DFT results

1. NbIr3 (Pm-3m), +2% uniaxial strain along [111]: DFT (r2SCAN) lowest zone-centre optic mode frequency (negative when imaginary) 123.6 cm-1
2. trigonal BS (P-3m1): rev-vdW-DF2 lowest zone-centre optic mode frequency (negative when imaginary) 202.0 cm-1, average lattice thermal conductivity at 300 K 136.9 W m⁻¹ K⁻¹, lattice thermal conductivity κ$_⊥$ (normal to c) at 300 K 202.0 W m⁻¹ K⁻¹, lattice thermal conductivity (κ$_{xx}$ + κ$_{yy}$ + κ$_{zz}$)/3 at 300 K with one isotope per element 150.7 W m⁻¹ K⁻¹
3. cubic intermetallic ZrNiCuAl (F-43m), (001) biaxial strain, ε$_∥$ = +1.5%, ε$_⊥$ = 0: DFT (r2SCAN) lowest zone-centre optic mode frequency (negative when imaginary) 108.2 cm-1
4. BSi2Sb (I-42d): DFT-PBEsol lowest zone-centre optic mode frequency (negative when imaginary) 104.3 cm-1
5. BaAuSi (P63/mmc): PET-OMat-S (machine-learned potential) lowest zone-centre optic mode frequency (negative when imaginary) 44.82 cm-1
6. trigonal MgCdS$_2$ (magnesium cadmium sulfide) (P3m1): DFT-PBEsol lowest zone-centre optic mode frequency (negative when imaginary) 60.50 cm-1
7. hexagonal LiSrP (lithium strontium phosphide) (P-6m2), (11-20) biaxial strain, ε$_∥$ = +2.4%, ε$_⊥$ = 0: CHGNet 0.3.0 (machine-learned potential) lowest zone-centre optic mode frequency (negative when imaginary) 70.95 cm-1
8. rhombohedral ScCa$_2$BiO$_6$ (scandium calcium bismuth oxide) (R3): DFT (r2SCAN) lowest zone-centre optic mode frequency (negative when imaginary) 169.8 cm-1, direction-averaged optical dielectric constant 4.399, n$_{avg}$ (long-wavelength limit, mean over directions) 2.098, refractive index difference n$_e$ − n$_o$ -0.028
9. GdSnN (P4/nmm): DFT (r2SCAN) lowest zone-centre optic mode frequency (negative when imaginary) 27.52 cm-1
10. monoclinic SbS$_2$ (C2/m), +0.5% equibiaxial strain in (001): PET-MAD-S 1.6+D3(BJ) (machine-learned potential) lowest zone-centre optic mode frequency (negative when imaginary) 50.33 cm-1
11. rhombohedral intermetallic Ti$_2$CoAl$_3$ (R-3m), 8 GPa: hybrid DFT (HSE06) lowest zone-centre optic mode frequency (negative when imaginary) 125.0 cm-1
12. orthorhombic Mg$_2$ZnO$_3$ (magnesium zinc oxide) (Pmmm): DFT-PBEsol lowest zone-centre optic mode frequency (negative when imaginary) 122.5 cm-1, average lattice thermal conductivity at 300 K 15.28 W m⁻¹ K⁻¹, lattice thermal conductivity (κ$_{xx}$ + κ$_{yy}$ + κ$_{zz}$)/3 at 300 K with one isotope per element 15.63 W m⁻¹ K⁻¹
13. rhombohedral ScAlN$_2$ (scandium aluminum nitride) (R3m), +3% equibiaxial strain in (0001): BEEF-vdW lowest zone-centre optic mode frequency (negative when imaginary) 184.5 cm-1
14. Ag2GeS2Te (Cmc21): HISS lowest zone-centre optic mode frequency (negative when imaginary) 32.22 cm-1
15. tetragonal Cd$_2$SnGeP$_4$ (I-4), +1.2% equibiaxial strain in (100): DFT-PBEsol lowest zone-centre optic mode frequency (negative when imaginary) 58.91 cm-1
16. rhombohedral YZnAsS (R-3m), using the YZnPS cell parameters: r2SCAN+D3(BJ) lowest zone-centre optic mode frequency (negative when imaginary) 41.09 cm-1